WC predicts that Ru₄CuAl₅ (space group P4/mmm, no. 123) has a density of electronic states g(E) within roughly 0.2 eV on either side of the Fermi level of 0.607 states/eV per atom.
HSE06+D3 predicts that B₂S₂O₉ (space group C2, no. 5) (+0.5% biaxial strain parallel to (001)) has a volume per atom of 10.9 Å³/atom.
r2SCAN+rVV10 predicts that ordered HfSSe₀.₅Te₀.₅ (space group Pm, no. 6) (remark: doubtful: the gap is so narrow that the bands may be inverted) has a hole effective mass (harmonic mean over directions) of 0.310 m0.
GW (G0W0@PBEsol) predicts that Al4CO4 (space group Cmc21) (+2% biaxial strain in the (001) plane) has a theoretical electronic band gap of 5.66 eV.
DFT-PBEsol predicts that BaEuCu2Se2F2 (space group P4mm) (+1% biaxial strain in the (001) plane) has a density of electronic states g(E) within roughly 0.2 eV on either side of the Fermi level of 0.996 states/eV per atom, a degree of spin polarisation around E_F of 98.97 %, a highest spin moment of any atom of 6.626 μB, a ΔE vs. the undeformed cell of 0.869 meV atom⁻¹ and an average in-plane stress (tensile positive) of 0.875 GPa.
DFT-r2SCAN gives Ru₂Al₃ (space group I4/mmm, no. 139) (-1% biaxial strain parallel to (001)) a density of electronic states g(E) within roughly 0.2 eV on either side of the Fermi level of 0.243 states/eV per atom, a ΔE vs. the undeformed cell of 3.484 meV atom⁻¹ and an average in-plane stress (tensile positive) of -4.037 GPa.
PET-MAD-S 1.6 (machine-learned potential) gives ordered Hg₀.₂₅Zn₀.₇₅S₀.₅Se₀.₅ (space group Pmm2, no. 25) an incompressibility of 63 GPa.
DFT (LDA) gives TiV₂AlC₂ (space group P6₃/mmc, no. 194) a formation enthalpy of -0.71 eV atom⁻¹.